Calculated properties

Mg2Zn2S3Se in P3m1, no. 156, +1% uniaxial strain along [11-20]; PBEsol; calculated band gap Eg: 1.78 eV
HfMo3C2N2 in P3m1; r2SCAN; calculated band gap Eg: 0.00 eV